Simulation summary

Fe$_4$Co$_3$ (R$\bar{3}$m) / r²SCAN / absorption of a small sphere in water (400 to 700 nm): 14 μm²/μm³ / absorption of a small sphere in water (700 to 1350 nm): 6.4 μm²/μm³
LaMg$_4$In$_2$ (P4$_2$/mnm) / r²SCAN / absorption of a small sphere in water (400 to 700 nm): 16 μm²/μm³ / absorption of a small sphere in water (700 to 1350 nm): 4.1 μm²/μm³